Compound; Symmetry; System; Functional; Remark; Result
graphite cut parallel to the (0001) plane; -; one impact of a neutral 36 eV Ar atom, incident along the normal, aimed at a point 0.1 Å from the highest C atom, on a line that passes 0.10 Å from C at the top and 1.36 Å from C at the top, slab at 0 K, depths below the host's highest atom, negative above it; r2SCAN molecular dynamics; one trajectory, not a mean; "E_kin,slab(t = 64.4 fs) 14.84 eV; E_kin,slab(t = 77.8 fs) 12.60 eV; E_kin,slab(t = 88.6 fs) 13.99 eV; E_kin,slab(t = 99.2 fs) 9.84 eV; E_kin,slab(t = 139.9 fs) 12.43 eV"
gas-phase reaction BiMe2(NCO) → BiMe2 + NCO; -; -; r2SCAN-D4//PBE0-D3(BJ); not checked against measurements; BDE at 298 K 302.0 kJ mol⁻¹
single gas-phase pair of neutral Sc and Fe atoms; -; lowest unrestricted SCF solution located; scalar-relativistic MP2; "less sure, as one determinant describes the pair poorly; unlike r2SCAN's"; 2M_S at R = 1.8 Å 3
amorphous form of In2O3; -; "O atom (neighbours In at 2.10 Å (which has 5 O), In at 2.10 Å (5 O), In at 2.10 Å (5 O); 3.16 Å from the defect) at an O vacancy (charge +2; the missing O was bonded to 3 In; nearest metals In at 2.1 Å, In at 2.1 Å, In at 2.3 Å, In at 3.5 Å and In at 3.6 Å)"; HSE06 ΔSCF on r2SCAN geometries; "not checked against measurements; a learned potential made the glass; includes a lasting rearrangement of the glass; without the cell's charged background, about 0.2 eV higher per unit of positive charge"; O 1s core-level binding energy shift relative to the O average in the defect-free film 0.37 eV
OSiO(ads) → SiO(ads) + O(ads) on NiAl(110) with mixed Al/Ni termination; -; -; harmonic transition-state theory on rev-vdW-DF2; this method missed its lab check on barriers; "log10 of the rate constant of the forward reaction in s⁻¹ at 200 °C 4.4; log10 of the rate constant of the forward reaction in s⁻¹ at 300 °C 5.9; log10 of the rate constant of the forward reaction in s⁻¹ at 400 °C 6.9; log10 of the reverse reaction rate per site in s⁻¹ at unit coverages and 300 °C 11.6"
cubic elemental rhodium; Fm-3m, #225; 1/6[11-2](111) slip, 3% tensile strain normal to the plane, including the work done against the constant normal stress; r2SCAN; not checked against measurements; "γus (normal relaxation only) 400 mJ/m²; position of the unstable stacking fault as a fraction of the slip vector (normal relaxation only) 0.57; τ_max (relaxed only along the normal) 7.31 GPa; generalized stacking fault energy (GSFE) at the end of the slip path, relaxed only normal to the fault plane 229 mJ/m²"
bare RuAl(110) surface; -; "C atom (bonded to 2 H, C and Zn, and to Ru of the surface; one of 2 alike) of intact adsorbed ZnEt2, at a coverage of 1.00/nm²"; RPBE ΔSCF on r2SCAN+rVV10 geometries; "not checked against measurements; at best metastable, as a reacted form is lower"; core-level C 1s binding-energy shift (relative to C bonded to 2 H, C and Zn in gaseous ZnEt2, after adding the adsorbate-free surface's work function) -1.14 eV
rutile germanium(IV) oxide; -; point defect Mg_Ge; DD-RSH-CAM; the host's gap may be too wide; "acceptor ionization energy (-/0) 1.71 eV; Ec − ε(-/0) 3.52 eV; ε(2-/-) − Ev 2.04 eV; Ec − ε(2-/-) 3.20 eV"
gaseous tris(acetylacetonato)gallium (Ga(acac)3); -; "C atom (bonded to O and 2 C; one of 6 alike), isolated gas-phase molecule"; RPBE ΔSCF on r2SCAN+rVV10 geometries; its lab check passed, but lacked some of these elements; "C 1s BE (vs. E_vac, one-point calibration to experiment) 291.89 eV; C 1s CLS relative to C coordinated to 4 H in an isolated CH4 molecule 1.05 eV"
amorphous In-Ga-Zn-O (In:Ga:Zn = 3:1:2); -; "In atom (bonded to 5 O; to 6 O without the defect; 3.65 Å from the defect) at an O vacancy holding two H (charge 0; as two H on metals; the missing O was bonded to 4 In; nearest metals In at 1.9 Å, In at 2.2 Å, In at 2.4 Å, In at 2.4 Å and Ga at 3.4 Å)"; r2SCAN; "such values missed their lab check, which had only other elements; a learned potential made the glass"; "C_Q(¹¹⁵In) 107 MHz; ηQ 0.63"
amorphous SiO2 surface at a coverage of 4.1 Si-CH3 groups per nm²; -; intact adsorbed AlMe3, at a coverage of 0.69/nm²; r2SCAN on r2SCAN+rVV10 geometries; "one small patch, and a learned potential made the glass; at best metastable, as a reacted form is lower"; adsorption-induced vacuum level shift ΔE_vac (relative to the surface without adsorbate) 0.61 eV
bare Ru(0001); -; "reaction Ru(tmm)(CO)3 → Ru(tmm)(CO)2* + CO* (Ru(tmm)(CO)3 = tricarbonyl(trimethylenemethane)ruthenium) at a full inhibitor layer of acetylacetone (enol) (bound by Hacac → C5H7O2* + ½ H2; 2.5 per nm²), less one molecule per cell,, 1.57 nm² cell, gas at 10 Pa"; transition-state theory on rev-vdW-DF2//r2SCAN+rVV10; "not checked against measurements; from a constrained structure, not a true saddle; the top may be a constrained point on the way into the layer; with estimated vibrations"; "log10 of the net rate per site in s⁻¹ at 150 °C, ignoring competing reactions -3.6; log10 of the net rate per site in s⁻¹ at 250 °C, ignoring competing reactions -3.1; log10 of the net rate per site in s⁻¹ at 350 °C, ignoring competing reactions -2.7"
single gas-phase pair of neutral Ru and Sb atoms; -; lowest unrestricted SCF solution located; scalar-relativistic r2SCAN; -; "S² expectation value at an internuclear distance of 0.8 Å 0.76; S² expectation value at an internuclear distance of 0.9 Å 3.76; S² expectation value at an internuclear distance of 1 Å 3.76; S² expectation value at an internuclear distance of 1.1 Å 3.76; S² expectation value at an internuclear distance of 1.2 Å 3.76; S² expectation value at an internuclear distance of 1.3 Å 0.81"
tetragonal P42/nmc ZrO2; -; in-plane lattice fixed to the polar phase's (001) plane at -1% biaxial strain, most stable orientation of this phase; PBEsol; the same calculation in r2SCAN+rVV10 missed its lab check; "orientationally averaged static dielectric constant, clamped cell 47.5; static εzz at fixed strain, z along the film normal and the fourfold axis normal to z 64.8; lowest principal low-frequency permittivity at constant strain, electronic plus ionic 19.3; intermediate principal component of the static permittivity tensor (clamped) 58.2; largest principal static relative permittivity ε^S 64.8"
α-Al2O3; R-3c; Ir on Al's site, net spin 2 μB at charge -2 and 1 μB at charge -3; r2SCAN; "one charge is never the lowest (negative U); the spin is unsure; this method missed its lab check"; "ε(3-/2-) − Ev 6.12 eV; Ec − ε(3-/2-) 1.03 eV"
gaseous Mo(CO)3(PH3); -; name: tricarbonyl(phosphine)molybdenum; PBE0-D3(BJ)//ωB97X-D3(BJ); not checked against measurements; "vertical ionisation energy (VIE) 7.83 eV; IP_ad 7.54 eV; vertical electron affinity 1.07 eV; EA (adiabatic) 1.23 eV; VDE (anion) 1.31 eV"